[HSEsol] Y3ScHf4Ag4 (space group Cm): mean atomic volume = 22.2 Å³/atom
[DFT (PBEsol)] Ba₂CuNi (space group Amm2): mass density = 5.722 g/cm3, avg. NN distance rNN = 2.753 Å, cell length a = 4.407 Å, lattice parameter b = 4.406 Å, c-axis lattice parameter = 11.87 Å, Ni-site bond length averaged over the 2 nearest neighbours = 2.432 Å
[hybrid DFT (HSE06)] CoIn₂Ni (space group P4/mmm) (remark: doubtful: the cell isn't fully relaxed): DOS near EF (about ±0.2 eV) = 0.279 states/eV per atom, spin polarization near EF = -23.11 %, largest atomic spin magnetic moment = 1.867 Bohr magnetons
[DFT (r2SCAN)] ScTi2B6 (space group P6/mmm), on the lattice of ScV2B6: DOS near EF (about ±0.2 eV) = 0.169 states/eV per atom
[hybrid DFT (HSE06)] MnSb₂ (space group Pnnm) (remark: doubtful: it relaxed to a cell whose proportions differ from the given one's by over 8%): magnetic moment = 1.53 μ_B/atom
[DFT (PBEsol)] Ag₂KO₄Rb (space group Amm2), at 5 GPa (remark: without LO-TO splitting): highest-frequency Γ mode without LO–TO splitting = 613 cm⁻¹
[MS1] BrCl₃CsLi₂Rb (space group Cm): ΔEf = -1.97 eV per atom
[DFT (r2SCAN)] Br₆IrLiRb₂ (space group P3̄m1), (112̄0) plane strained biaxially by -2.4%: cell length a = 7.287 Å, c-axis lattice parameter = 6.288 Å, mass density = 4.792 g/cm3, avg. NN distance rNN = 2.736 Å, shortest Br–X distance (X in the first shell) = 2.506 Å, longest center-to-vertex distance in the Br coordination polyhedron = 2.675 Å